second transition state in the aqueous oxidation of the Si-Si bond of SiH2(OH)-SiH3 (a cluster model of silicon) by H2O2 with HCl, 3 further explicit waters, etchant at 1 mol/L, its parts already together, multistep oxidation; at this point: H transfer by B3LYP-D4/C-PCM => r(Si–Si_leaving) 2.359 Å, absolute value of the imaginary frequency 416 cm-1
H-terminated Ge(110) (one H per surface Ge atom), etch step (*Ge)(*GeH)2Ge(OH) + H2O(g) + NH3(g) → (*GeH)2Ge(OH)2 + *GeH + NH3(g) (H2O breaking the Ge-Ge back bond, with NH3 as the proton's relay), 1.36 nm² surface cell by HSE06-D3(BJ)//r2SCAN+rVV10 (remark: its k-points omit Γ, so the gap may be too wide; the saddle covers only a later part of the step) => calculated thin-slab bandgap (transition state, surface states included) 2.31 eV
Al_Si near the Si<sub>3</sub>N<sub>4</sub>/Al<sub>0.25</sub>Ga<sub>0.75</sub>N heterointerface on the polar faces, 2.6 Å into the amorphous Si3N4 from interface 1, the metal face, (0001), of Al0.25Ga0.75N against Si3N4, at a site bonded to 4 N, Fermi level at the VBM of Al0.25Ga0.75N, against fcc Al and Si by r²SCAN (remark: one site in one model; the defect moves or rebonds away from this site; not checked against measurements) => defect formation energy E<sub>f</sub> for q = 0 1.53 eV, defect formation energy E<sub>f</sub> for q = -1 2.00 eV
hexagonal titanium carbosilicide (Ti<sub>3</sub>SiC<sub>2</sub>) in P6<sub>3</sub>/mmc, #194, oxygen interstitial (O<sub>i</sub>), lowest-energy site, O referenced to H<sub>2</sub>O with H<sub>2</sub> as by-product by RPBE on rescaled r2SCAN geometries (remark: not checked against measurements; the lowest interstitial has a host atom off its site, which may take a high barrier to reach) => solution energy without ZPE correction 0.26 eV, solution energy including r2SCAN zero-point energy 0.05 eV
Cr at the Ir(111)/α-quartz SiO<sub>2</sub>(0001) coincidence interface with O-terminated SiO<sub>2</sub>, 1 solute per 0.83 nm², 13:4 surface unit cell match, twist angle 13.9°, SiO<sub>2</sub> strain -0.4% and -0.4% by r²SCAN (remark: not checked against measurements; an idealized interface, with no sites tried inside the SiO2; the partner has distorted; the fracture surfaces are metastable; the bare oxygen-rich face may have a lower form) => solute free-surface segregation energy, Ir fracture surface vs bulk Ir substitutional site (negative if favourable) -0.39 eV
H-decorated N vacancy near the interface of Al<sub>0.25</sub>Ga<sub>0.75</sub>N grown pseudomorphically on GaN(0001), 1.6 Å into the Al0.25Ga0.75N from interface 2, the N face, (000-1), of GaN against Al0.25Ga0.75N by HISS (remark: one site in one model; shallow levels aren't counted; the passivant doesn't stay bonded at the defect) => stable defect charge at E<sub>F</sub> − E<sub>V</sub> = 0, with E<sub>V</sub> that of GaN 2 e, thermodynamically stable charge state at E<sub>F</sub> = E<sub>CBM</sub> in GaN 0.00 e
a-Ga<sub>2</sub>O<sub>3</sub>, Ga atom (neighbours O at 1.83, 1.83 and 1.85 Å; H at 1.60 Å; nearest metal Ga at 2.69 Å; 1.6 Å from the defect) at interstitial H (charge -1; as H on metal; nearest metals Ga at 1.6 Å, Ga at 2.0 Å, Ga at 3.1 Å, Ga at 3.6 Å and Ga at 3.6 Å) by HSE06 ΔSCF on r2SCAN geometries (remark: not checked against measurements; a learned potential made the glass; usually not the lowest form at this charge; without the cell's charged background, about 0.2 eV higher per unit of positive charge) => XPS chemical shift ΔE<sub>b</sub> of the Ga 2p level relative to its mean in the defect-free film -0.49 eV
amorphous In-Ga-Zn oxide (In:Ga:Zn = 3:2:1), O atom (bonded to 2 In, 1 Ga and 1 Zn; 3.86 Å from the defect) at interstitial H (charge +1; as a hydroxyl; nearest metals Ga at 2.4 Å, Ga at 2.6 Å, Ga at 2.6 Å, In at 2.6 Å and In at 2.9 Å) by r²SCAN (remark: such values missed their lab check; a learned potential made the glass; the sign means little, as η is near 1) => electric quadrupole coupling constant C_Q of the O-17 nucleus 2.45 MHz, asymmetry parameter η of the electric field gradient tensor 0.91
SiO<sub>2</sub>(101) (α-cristobalite, 4.9 single silanols/nm²), band of the Si-O stretch of OH bonded to Si (mixed with the bend of OH bonded to Si; motion of the slab's own bonds; the lower in wavenumber of 2 such; one mode per cell) at the reacting site after the step O-H* + HfCp2Cl2 → O-Hf(C5H5)2Cl* + HCl, cell area 1.6 nm² by r2SCAN+rVV10 (remark: such values missed their lab check in r2SCAN+rVV10; the product may have lower forms) => harmonic vibrational frequency 889 cm-1
rhombohedral LaAlO3 in R-3c, Mn migration by the interstitial mechanism, path: the lowest for long-range travel, charge +2 by GGA-PBEsol (remark: rough, as the host's stress is far from linear; a rival form or path lies close; the supercell may bias an open shell's anisotropy; not checked against measurements) => lowest principal value of the migration dipole tensor, P<sub>saddle</sub> − ⟨P<sub>ground</sub>⟩ with the ground state averaged over its orientations (positive when it dilates the lattice) -7.5 eV, middle principal value of the elastic dipole difference between the transition state and the orientational average of the ground state, positive for expansion -4.7 eV, ΔP<sub>max</sub>, largest principal elastic dipole of the transition state after subtracting the orientation-averaged ground-state dipole (positive for dilatation of the crystal) 20.3 eV
monoclinic zirconium(IV) oxide in P2<sub>1</sub>/c, #14, substitutional nitrogen impurity at the oxygen site neighboring a substitutional silicon impurity at the zirconium site (N<sub>O</sub>–Si<sub>Zr</sub>), net charge -1, oxygen site of coordination number 4, defect symmetry C1 by r²SCAN => ⟨d(Si–O)⟩ over 3 O neighbors of the defect Si 1.672 Å, nitrogen–silicon bond distance in the defect center 1.756 Å, total spin moment m<sub>spin</sub> 0 μ_B
a shorted capacitor of tetragonal (P42/nmc) ZrO2 (100) between Rh(110) electrodes, 8 cation planes thick, clamped to the polar phase's lattice, pseudocubic indices, fourfold axis in the plane along the polar phase's long axis, fcc Rh strained to fit the film, abrupt single-domain model by TASK on r2SCAN+rVV10 geometries (remark: the same calculation in HSE06 missed its lab check) => average electron Schottky barrier of the top and bottom interfaces 2.09 eV, Φ<sub>Bp</sub> (mean of top and bottom interfaces) 3.23 eV
In-Ga-Zn oxide (amorphous, 1:3:2 metal atomic ratio), O atom (bonded to 2 Ga and 1 Zn; 3.05 Å from the defect) at an O vacancy (charge 0; the missing O was bonded to 1 In and 2 Zn; nearest metals Zn at 1.8 Å, In at 1.8 Å, Zn at 1.8 Å, In at 3.4 Å and In at 3.4 Å) by r²SCAN (remark: such values missed their lab check; a learned potential made the glass) => electric quadrupole coupling constant C_Q of the O-17 nucleus 5.68 MHz, asymmetry parameter η of the electric field gradient tensor 0.26
vacuum-separated HfO<sub>2</sub> (110) slab containing 8 cation planes and constructed from the tetragonal structure (space group P42/nmc), 3.6 x 3.6 x 5.2 Å reference cell for hkl, uncovered surfaces by one-shot HSE06 on r2SCAN+rVV10 orbitals and geometries (remark: this method missed its lab check; it may have no barrier to the lower form; only metastable; the k-mesh can miss a band edge) => E<sub>vac</sub> − E<sub>VBM</sub>(bulk) on the side with the higher vacuum level 8.91 eV, bulk-referenced ionization potential on the side with the lower vacuum level 8.84 eV
the transition state of the gas-phase ligand exchange MoHCp(CO)3 + SiH3N(CH3)2 → Mo(N(CH3)2)Cp(CO)3 + SiH4, singlet path by ωB97X-D3(BJ) => absolute value of the imaginary frequency 266 cm-1, length of the extra molybdenum-silicon bond connecting the two reaction partners 3.20 Å, Mayer bond order of the additional Mo–Si bond between the two reactants 0.17, net charge of the first reactant fragment from Hirshfeld population analysis 0.16 e
(2×2)-O/Ru(0001) (0.25 ML, hcp hollow), C atom (bonded to O and 3 C; one of 4 alike) of intact adsorbed Hf(OtBu)4, surface coverage 0.57 nm⁻² by RPBE ΔSCF on r2SCAN+rVV10 geometries (remark: not checked against measurements; a bond of the surface opens) => core-level C 1s binding-energy shift (relative to C bonded to O and 3 C in gaseous Hf(OtBu)4, after adding the adsorbate-free surface's work function) -0.43 eV
cubic diamond (carbon), substitutional magnesium atom neighboring a substitutional sulfur atom (Mg<sub>C</sub>–S<sub>C</sub>), net charge -1, electron spin 1/2, roughly Cs local symmetry by DD-PBE0 on HSE06 geometries (remark: this charge is never the stable one; probably depends on the cell's size) => total net spin on carbon atoms 0.77 electrons, total net spin on magnesium atoms 0.00 electrons, total net spin on sulfur atoms 0.23 electrons
the reaction SiH3CH3* → CH3* + SiH3* on Si-terminated NbSi2(10-12) precovered with 13.7 Si per nm², 1.53 nm² cell by harmonic transition-state theory on RPBE//rev-vdW-DF2 (remark: the surface itself rearranges; the layer rearranges into a higher form than its reference, and a lower one may exist; the layer has a lower arrangement that the search missed) => log10 of the reverse rate constant in s⁻¹ at 300 °C, per site at unit coverages -13.3
H-terminated Si(110) (one H per surface Si atom), etch step (*Si)Si(OH)3 + H2O(g) → *SiH + Si(OH)4(g) (H2O breaking the last Si-Si back bond; once the site has reacted with 2 H2O), 1.25 nm² surface cell by HSE06-D3(BJ)//r2SCAN+rVV10 with a CCSD(T) cluster correction (remark: not checked against measurements) => energy of adsorption before reaction (negative = favourable) -0.44 eV
reaction Ni(CH2CHCH2)(Cp)* → Ni(CH2CCH2)(Cp)* + H* on Si-terminated NiSi2(111) precovered with 7.8 Cl per nm², surface cell area 1.15 nm² by optB88-vdW//rev-vdW-DF2 (remark: the same calculation in rev-vdW-DF2 missed its lab check on clean surfaces' barriers; the surface itself rearranges; the layer rearranges into a higher form than its reference, and a lower one may exist; it binds differently on the clean surface; the clean surface's value is doubtful) => ΔE<sub>a</sub>,app (covered − clean), with gas-phase reference states 3.05 eV
trigonal lithium metaniobate, substitutional iridium impurity at the lithium site (Ir<sub>Li</sub>), atoms exchanged with reservoirs of the pure elements by HSE06 (remark: a hybrid suits this metal reservoir poorly; not checked against measurements) => E<sub>form</sub> at the VBM (q = -2) 14.82 eV, E<sub>form</sub> at the VBM (q = -4) 24.26 eV
amorphous In-Ga-Zn oxide (In:Ga:Zn = 2:1:3), In atom (bonded to 6 O; 3.75 Å from the defect) at interstitial H (charge -1; as a hydroxyl; nearest metals Zn at 2.3 Å, Zn at 2.4 Å, Zn at 2.5 Å, Zn at 2.6 Å and In at 2.8 Å) by r²SCAN (remark: such values missed their lab check, which had only other elements; a learned potential made the glass; metals trap two of the electrons, and in HSE06 such forms are almost never as stable as charge +1; includes a lasting rearrangement of the glass) => ¹¹⁵In C_Q -151 MHz, asymmetry parameter η of the electric field gradient tensor 0.81
corundum (aluminum(III) oxide), substitutional zinc impurity at the aluminum site neighboring the hydrogen interstitial (Zn<sub>Al</sub>–H<sub>i</sub>), overall spin moment 0 μB when the defect charge is 0, 1 μB when it is -1, metastable arrangement when it is 0 by HSE06 + one-dimensional multiphonon theory (remark: one charge is never the lowest (negative U); one vibration describes it poorly; from an extrapolated curve; such values missed their lab check badly, and real capture can be far faster) => direct multiphonon-emission cross section for conduction-band electron capture at 300 K, q = 0 3.4e-20 cm², direct multiphonon-emission cross section for conduction-band electron capture at 150 K, q = 0 2.9e-20 cm², direct multiphonon-emission cross section for conduction-band electron capture at 450 K, q = 0 1.6e-19 cm², direct multiphonon rate coefficient for electron capture at T = 300 K into the defect with initial charge q = 0 6.4e-13 cm³/s, activation energy of the electron capture cross-section near 300 K, charge state 0 0.05 eV
amorphous Ga-Zn mixed oxide with a molar Ga-to-Zn ratio of 2:1, O atom (bonded to 3 Ga; 3.41 Å from the defect) at interstitial H (charge -1; as a hydroxyl; nearest metals Ga at 2.4 Å, Ga at 2.4 Å, Ga at 2.7 Å, Zn at 2.8 Å and Ga at 3.1 Å) by LAK on r2SCAN geometries (remark: such values missed their lab check; a learned potential made the glass; metals trap two of the electrons; includes a lasting rearrangement of the glass) => electric quadrupole coupling constant C_Q of the O-17 nucleus 5.73 MHz
MgAl<sub>2</sub>O<sub>4</sub> (amorphous), from 5 simulation cells, each containing 105 atoms by PBE0-D3(BJ) on r2SCAN+rVV10 geometries (remark: a learned potential made the glass) => calculated median E<sub>g</sub>(Γ), incl. tail states 5.84 eV
gaseous SbH2(NHtBu), name: (tert-butylamido)dihydridoantimony by G0W0@ωB97X-D3(BJ)//ωB97X-D3(BJ) (remark: not checked against measurements) => IE of occupied level 14, numbered from the top with degenerate levels merged 22.3 eV, IE of occupied level 15, numbered from the top with degenerate levels merged 24.1 eV, IE of occupied level 16, numbered from the top with degenerate levels merged 27.2 eV
H interstitial in 10:1:1 (In:Ga:Zn) amorphous In-Ga-Zn oxide, realization no. 5 of the 177-atom cell, electron chemical potential at the CBM, atomic reference ½H<sub>2</sub> by DD-PBE0 (remark: a learned potential made the glass; the activation energy is too high, to judge by measurements) => E<sub>f</sub> + E<sub>m</sub> (lowest formation energy, long-range migration barrier), q = +1 -0.09 eV
decomposition of Zr(C<sub>2</sub>H<sub>5</sub>)I<sub>3</sub>* to ZrI<sub>3</sub>* + C<sub>2</sub>H<sub>5</sub>* on D0₂₃-structured (I4/mmm) ZrAl<sub>3</sub>(110) with Al termination by rev-vdW-DF2 => transition-state Zr–C bond length for the bond being broken 4.22 Å, magnitude of the TS imaginary frequency with the slab atoms held fixed 8 cm-1, E<sub>ZPE</sub>(TS) − E<sub>ZPE</sub>(IS) -0.01 eV
gas-phase H<sub>2</sub>S activation by RhCl(CO) through oxidative addition to yield RhH(SH)Cl(CO) by ωB97X-D3(BJ) => S(products) − S(reactants) at 298 K and 1 bar -144.3 J/(mol K), ZPE correction to ΔH<sub>rxn</sub> 9.3 kJ/mol
gallium monoarsenide (GaAs), boron interstitial (B<sub>i</sub>), q = -1, no scattering by free electrons or holes by PBEsol (partly with r2SCAN force constants) + T-matrix and Boltzmann transport (remark: the same calculation in r2SCAN missed its lab check on dopants that give free carriers; the defect's scattering is probably a little low; from a small supercell, whose images affect the defect strongly) => k<sub>L</sub> (300 K, defect conc. 1e17 cm⁻³) 35.8 W m⁻¹ K⁻¹, lattice thermal conductivity κ<sub>L</sub> (300 K, 1e18 defects/cm³) 34.5 W m⁻¹ K⁻¹, 300 K lattice thermal conductivity at a defect density of 1E19 cm-3 26.9 W m⁻¹ K⁻¹, lattice thermal conductivity at 300 K for a defect concentration of 1 × 10²⁰ cm⁻³ 13.2 W m⁻¹ K⁻¹, lattice thermal conductivity at 300 K for a defect concentration of 1 × 10²¹ cm⁻³ 4.84 W m⁻¹ K⁻¹
cleavage of the Si–O bond of Si(OH)<sub>3</sub>-OH by F⁻ in water, 1 extra explicit H2O, 1 M etchant, associative mechanism by ωB97M-V/SMD//B3LYP-D4 (remark: this method missed its lab check; with so few waters the separated reactants lie too high, so the etchant seems too reactive) => ΔG of the reactant complex vs. separated reactants (25 °C) -14.0 kJ/mol, relative Gibbs energy of TS1 (Si-F formation, 25 °C, separated reactants taken as zero) 0.8 kJ/mol, Gibbs energy of the addition intermediate at 25 °C measured from the isolated reactants -12.3 kJ/mol, Gibbs free energy of TS2 (Si–O bond cleavage with H transfer) relative to the separated reactants at 25 °C 43.2 kJ/mol, G<sub>rel</sub> of the product complex (25 °C, reference: infinitely separated reactants) -3.4 kJ/mol
polar orthorhombic (Pca21) Hf0.5Zr0.5O2 with Ba on 6.25% of the cation sites and compensating vacancies on 3.12% of the O sites, (111) film at 0% biaxial strain, one quasi-random Hf15Zr15Ba2O62 cell by LDA (remark: not checked against measurements) => calculated band gap (counting any defect levels) 3.71 eV